Simulation summary

triclinic C9H11Cl3N2O3 (P-1) by r²SCAN + SOC => SOC-induced valence-band spin splitting 0.00 meV, VB spin-splitting coefficient α 0.00 eV Å, spin splitting ΔCB 0.00 meV, linear spin-splitting coefficient of the conduction band 0.00 eV Å
Sc3InSe (P21/m) by r2SCAN => Se 4p orbital occupancy per atom 4.7, Se 4p-band center vs. EF (occupied states) -5.22 eV